RPBE//r2SCAN+rVV10 predicts that the reaction O-H* + MoF6 → O-MoF5* + HF on disordered RuO2 layer on Ru(0001), with 3.8 OH per nm² (a model of ruthenium's native oxide) (1.57 nm² cell) (remark: r2SCAN+rVV10 missed its lab check on barriers; a higher saddle may lie on the way; a structure isn't fully relaxed; its electronic state is in doubt; one patch of a glass that a learned potential made; the reference surface relaxed to a lower form) has an activation barrier (from the adsorbed state) of 0.39 eV and a transition-state energy (relative to the separated reactants) of 0.81 eV.
rev-vdW-DF2 gives stepped Rh(211) with one top-plane Rh atom replaced by S a height of S above the clean surface's top atoms of -0.23 Å, a displacement of S from the lattice site of 0.29 Å, a distance from S to the nearest Rh of 2.41 Å, a Bader charge of S of -0.37 e and a largest displacement of a host atom of 0.11 Å.
DLPNO-CCSD(T)/CBS//B3LYP-D4 plus ωB97M-V/SMD solvation with no outer waters and a literature proton hydration energy gives the aqueous equilibrium C8H6O4 ⇌ C8H5O4⁻ + H⁺ (ligand, in any protonation state: phthalate) (remark: the same calculation in ωB97M-V/SMD missed its lab check; the method's mean absolute error on like measurements is 3.2 log units) a pKa at 25 °C of 6.1.
LAK on r2SCAN geometries gives amorphous In-Ga oxide (In:Ga = 3:1) (defect-free) (remark: such values missed their lab check, which had only other elements; a learned potential made the glass) a mean size of the quadrupole coupling C_Q of ¹¹⁵In (mean over 4 quenched samples) of 205 MHz, a mean size of the quadrupole coupling C_Q of ¹¹⁵In (lowest of 4 quenched samples) of 193 MHz, a mean size of the quadrupole coupling C_Q of ¹¹⁵In (highest of 4 quenched samples) of 217 MHz and a scatter (1σ) of the mean size of the quadrupole coupling C_Q of ¹¹⁵In (over 4 quenched samples) of 12 MHz.
HSE06-D3(BJ)//r2SCAN+rVV10 gives the reaction O-H* + Ta(NMe2)5 → O-Ta(NMe2)4* + HNMe2 (Ta(NMe2)5 = pentakis(dimethylamido)tantalum) on methylated a-SiO2 slab modeling SiOCH, bearing 2.8 Si-CH3 groups and 1.4 OH groups per nm² (1.45 nm² cell) (remark: not checked against measurements; one patch of a glass that a learned potential made; the slab may have a lower form) a reaction energy (from the separated reactants to the adsorbed products) of -1.76 eV, a reaction energy (from the separated reactants to the separated products) of -1.58 eV and a desorption energy of the gaseous product of 0.18 eV.
r2SCAN+rVV10 on r2SCAN geometries predicts that an interstitial ruthenium impurity in amorphous hydrogenated silicon-rich nitride (SiN:H, 13% H) (charge 0, mean over cells) (remark: not checked against measurements; the glass is a bond-switching model) has a barrier to migrate 10 Å from its lowest site of 4.22 eV.
PBEsol gives Co at the Σ11 (113)[1-10] symmetric tilt grain boundary in fcc Cu (one solute atom per 0.85 nm²) (remark: only its sign in r2SCAN was checked against measurements) a Rice-Wang change in the work of separation per solute atom (negative if embrittling) (solute at its most stable site on either fracture surface) of -0.05 eV.
RPBE//rev-vdW-DF2 predicts that the reaction MoO2I* → MoO2* + I* on Mo(110) (remark: this method puts whole depositions too far uphill; a bond is so stretched that an adsorbate may be little more than its pieces) has a reaction energy (each species adsorbed separately) of -0.21 eV.
LAK on r2SCAN geometries gives an In atom (bonded to 5 O at 2.00 to 2.29 Å) in amorphous oxide with a metal composition of In:Ga:Zn = 1:1:4 (defect-free, quenched sample 3) (remark: such values missed their lab check, which had only other elements; a learned potential made the glass) a quadrupole coupling C_Q of ¹¹⁵In of -201 MHz.
B2GP-PLYP-D3(BJ)//ωB97X-D3(BJ) predicts that gaseous W(PF3)3 (name: tris(trifluorophosphine)tungsten) (remark: not checked against measurements) has a vertical ionization energy of 8.87 eV, an adiabatic ionization energy of 8.31 eV, a vertical electron affinity of 2.11 eV, an adiabatic electron affinity of 2.30 eV and an anion vertical detachment energy of 2.47 eV.
HSE06 predicts that a Si atom occupying a Ge lattice site next to a Ge vacancy defect in rutile GeO2 (in its lowest form at each charge) (remark: the supercell may bias an open shell's anisotropy; not checked against measurements) has a slope of the formation energy with tensile biaxial strain in the (001) plane (charge -3, Fermi level at the valence band top) of -184 meV/%, a slope of the formation energy with tensile strain under uniaxial stress along [100] (charge -3, Fermi level at the valence band top, minimum over orientations) of -61 meV/% and a slope of the formation energy with tensile strain under uniaxial stress along [100] (charge -3, Fermi level at the valence band top, maximum over orientations) of -40 meV/%.
HSE06-D3(BJ)//r2SCAN+rVV10 with a ωB97M-V cluster correction gives the reaction Br* + H* → HBr(g) (recombinative desorption) at two bonded surface atoms (Ge-Br and Sn-H) on H/Ge(110) surface, H-covered everywhere but the reaction site (1.36 nm² cell) (remark: not checked against measurements) a reaction energy (to the separated products) of 1.99 eV, a reaction energy (to the adsorbed products, before desorption) of 1.62 eV and a desorption energy of the gaseous product of 0.37 eV.